Within HSE06 ΔSCF, a Si atom (bonded to 2 O at 1.59 to 1.61 Å, 1 Cl at 2.10 Å and 1 Si at 2.38 Å; bonded to the added Cl; 0.6 Å into the Si from the interface) at a regular Si-Si bond with added H and Cl (charge 0; 1.0 Å into the Si from the interface) in a stack of (001)Si/SiO<sub>2</sub> structure (model no. 2) (remark: atoms' shifts narrowly missed their lab check; one small model of the interface; the frozen core made Si's shifts 12% too large in test molecules) is found to have a core-level Si 2p binding-energy shift (relative to the mean line inside the Si without the defect) of 2.71 eV.
Mo_Si–V_Si defect complex in Mo<sub>5</sub>Si<sub>3</sub> (pentamolybdenum trisilicide) (space group I4/mcm) was studied in r²SCAN (remark: this method missed its lab check on diffusion in compounds; a lower path may exist), where its migration barrier (in the basal plane) equals 4.17 eV, its activation energy of diffusion, formation plus migration (in the basal plane, stoichiometric crystal at 300 °C) equals 6.76 eV and its migration barrier counted from the lowest metastable state on its path (in the basal plane) equals 3.55 eV.
The reaction Si-OH + H2 → Si-H + H2O of one molecule with one Si-OH bond in SiO<sub>2</sub> glass with six Si atoms per OH group (represented by Si<sub>36</sub>O<sub>75</sub>H<sub>6</sub>) (at one 1.62 Å bond picked for a low transition state, with the attacked Si bonded to 4 O, and the leaving O to 1 H and 1 Si at an angle of 118° to the bond, before the molecule comes) was studied in r2SCAN+rVV10 (remark: the glass is a bond-switching model), where its Bader charge of the attacked Si equals 3.25 e and its Bader charge of the leaving O equals -1.46 e.
A freestanding 1.24 nm thick membrane with (100) surface orientation, made of CoSi<sub>2</sub> (cobalt disilicide) (space group Fm-3m) (conduction along [011] at 300 K, ordered array of 7.1 fluorine adatoms per nm² on the upper face of 9 atomic layers ending in silicon on both sides) was studied in PBEsol on rescaled r2SCAN geometries (remark: not checked against measurements), where its ballistic conductance per width equals 12.8 G₀/nm, its ballistic conductance per cross-sectional area equals 0.799 ×10¹⁵ S/m², its ratio to the bulk's ballistic conductance per area equals 0.994, its ratio to the bulk's conductivity (at the same constant relaxation time) equals 0.769 and its ratio to the clean film's ballistic conductance (along the same crystal direction) equals 0.927.
Within rev-vdW-DF2//r2SCAN+rVV10, HfCl<sub>4</sub> on fluorinated bixbyite Y<sub>2</sub>O<sub>3</sub>(111) (3.1 bridging F/nm²) (molecular adsorption, coverage 0.52 nm⁻²) (remark: not checked against measurements; partly dissociated, with a bond stretched by over 18%) is found to have an adsorption energy (negative if bound) of -2.62 eV.
gaseous MnS (name: manganese monosulfide) was studied in ωB97M-V without VV10//ωB97X-D3(BJ) (remark: not checked against measurements), where its mean static electronic polarizability equals 10.1 Å³.
A lanthanum dopant on a boron site in Al<sub>7</sub>BN<sub>8</sub> (space group Cm) (ordered alloy, under the most favorable growth conditions for the defect, Δμ_La = -1.24 eV and Δμ_B = -0.52 eV relative to the elemental phases) was studied in r2SCAN with HSE06 band edges (remark: the host itself is unstable; the chemical potentials are unsure; not converged with the cell's size; not checked against measurements), where its formation energy with Fermi level at valence band top (charge 0) equals -0.02 eV and its formation energy with Fermi level in mid gap equals -0.02 eV.
Within rev-vdW-DF2//r2SCAN+rVV10, the reaction PH3(g) → PH2* + H* (dissociative adsorption; PH2 goes to the Ge atom and H to the P atom) at the two atoms of one dimer (bare Ge and bare P) on bare Ge(001)-2×1 surface (in-plane supercell area 2.56 nm²) (remark: r2SCAN+rVV10 missed its lab check on barriers; the adsorbed state is at another site) is found to have an activation barrier (from the adsorbed state) of 0.93 eV.
Within r2SCAN+rVV10, acetylacetone (enol) adsorbed on α-cristobalite SiO2(101) with 4.9 F per nm² (coverage 0.61 per nm², intact) is found to have a net Bader charge on the adsorbate of 0.02 e and a vacuum level shift on adsorption of -0.60 eV.
Within RPBE//rev-vdW-DF2, H loss from CH<sub>2</sub>* to give CH* and H* on Si-terminated C49-TiSi<sub>2</sub>(021) (a axis shortest, b axis longest) is found to have an activation barrier from the adsorbed reactant of 0.87 eV.
Within HSE, YZnGa (space group P6<sub>3</sub>/mmc) (at the r2SCAN equilibrium geometry) is found to have a mean Fermi velocity of 6.94 ×10⁵ m/s.
Interstitial silver in monoclinic hafnia (space group P2<sub>1</sub>/c) (total spin moment of 1 μB in the +2 charge state and 0 μB in the +1 charge state) was studied in r²SCAN (remark: one vibration describes it poorly; the host also self-traps holes; from an extrapolated curve; such barriers missed their lab check, and real ones can be far lower), where its classical capture barrier from the configuration-coordinate curves (hole capture at charge +1) equals 0.03 eV and its Marcus capture barrier (hole capture at charge +1) equals 0.03 eV.
Within RPBE//rev-vdW-DF2, the reaction N2H4* → 2 NH2* on Mo/N-terminated β-Mo2N(001) is found to have an activation barrier from the adsorbed reactant of 0.24 eV and an energy of the transition state relative to the gas-phase reactant of -0.60 eV.
Within r2SCAN+rVV10, the ligand transfer F* + HCOOH → HCOO* + HF, which hands HCOO to the added Al atom (originally bonded to 5 F) on α-AlF<sub>3</sub>(01-12) with one extra AlF<sub>3</sub> formula unit (1.92 nm² slab cell) (remark: not checked against measurements; the product has a lower form) is found to have a reaction energy (from the separated reactants to the separated products) of 0.55 eV and a desorption energy of the gaseous product of 1.63 eV.
magnesium solute at the Σ9 (221)[1-10] coincidence-site-lattice symmetric tilt boundary in bcc molybdenum (one segregated atom for every 0.89 nm² of boundary) was studied in r²SCAN (remark: only its sign was checked against measurements), where its Rice-Wang change in the work of separation per solute atom (negative if embrittling) (solute left where the cleavage finds it) equals -0.51 eV and its change in the work of separation per area (solute left where the cleavage finds it) equals -0.09 J/m².
Within PBEsol at r2SCAN's lattice, C on O's site next to Mg on Al's site in α-Al2O3 (space group R-3c) (charge +1, C1 symmetry, local vibrational mode: the only one) (remark: its lab check passed, but had no case like this; may lie within the host's longitudinal optical band) is found to have a harmonic wavenumber of 904 cm-1.